First-principles data

PdRh5Te8 [F-43m] / DFT-r2SCAN / interband part of Im ε(ω) at a photon energy of 3 eV: 14 / interband part of Im ε(ω) at a photon energy of 5 eV: 4.3